Calculations on monoclinic sodium bismuth telluride (Na5Bi6Te12) (space group P2/m, monoclinic) with r2SCAN+rVV10 yield a modulus of elasticity in shear of 16 GPa and a Young's modulus of 42 GPa.
With DFT-r2SCAN, we obtain for rhombohedral Zr4W3Mo3Re2 intermetallic (space group R-3m, rhombohedral) a modulus of elasticity in shear of 82 GPa and a Young's modulus of 220 GPa.
Calculations on Na2Mg5HfTa4Ru4 (space group P4mm) with DFT-r2SCAN yield a modulus of elasticity in shear of 34 GPa and a Young's modulus of 86 GPa.
Calculations on monoclinic strontium silver oxide (Sr4AgO6) (space group C2/c, monoclinic) with DFT-r2SCAN yield a modulus of elasticity in shear of 48 GPa and a Young's modulus of 124 GPa.
Calculations on monoclinic hafnium niobium germanide (Hf7Nb42Ge23) (space group Pm, monoclinic) with DFT-r2SCAN yield a modulus of elasticity in shear of 90 GPa and a Young's modulus of 232 GPa.
Calculations on SrTi3O7 (space group Cm) with DFT-r2SCAN yield a modulus of elasticity in shear of 74 GPa and a Young's modulus of 192 GPa.
Calculations on tetragonal Zr2TiGeO8 (space group I-4, tetragonal) with DFT-r2SCAN yield a modulus of elasticity in shear of 53 GPa and a Young's modulus of 148 GPa.
Calculations on hexagonal potassium titanium molybdenum sulfide (KTi2Mo7S18) (space group P-6m2, hexagonal) with DFT-r2SCAN yield a modulus of elasticity in shear of 16 GPa and a Young's modulus of 39 GPa.
Calculations on orthorhombic calcium osmium silicide (CaOsSi2) (space group Cmcm, orthorhombic) with DFT-r2SCAN yield a modulus of elasticity in shear of 34 GPa and a Young's modulus of 90.1 GPa.
Calculations on tetragonal KAlSi2S6 (space group I4/mcm, tetragonal) with r2SCAN+rVV10 yield a modulus of elasticity in shear of 13 GPa and a Young's modulus of 33 GPa.
Calculations on trigonal manganese niobium oxide (Mn4Nb2O9) (space group P-3c1, trigonal) with r2SCAN+U yield a modulus of elasticity in shear of 54 GPa and a Young's modulus of 144 GPa.
Calculations on trigonal Al2Si2O7 (space group P-31m, trigonal) with DFT-r2SCAN yield a modulus of elasticity in shear of 93 GPa and a Young's modulus of 238 GPa.
With r2SCAN+rVV10, we obtain for orthorhombic PoO(TeO3) (space group Ima2, orthorhombic) a modulus of elasticity in shear of 33 GPa and a Young's modulus of 80 GPa.
Calculations on triclinic zinc titanium oxide (Zn2Ti3O8) (space group P-1, triclinic) with DFT-r2SCAN yield a modulus of elasticity in shear of 79 GPa and a Young's modulus of 210 GPa.
With DFT-r2SCAN, we obtain for orthorhombic Sc3Hf2Sn3 intermetallic (space group Pnma, orthorhombic) a modulus of elasticity in shear of 49 GPa and a Young's modulus of 125 GPa.
Calculations on trigonal barium hafnium nitride (Ba5Hf12N18) (space group P-31m, trigonal) with DFT-r2SCAN yield a modulus of elasticity in shear of 104 GPa and a Young's modulus of 256 GPa.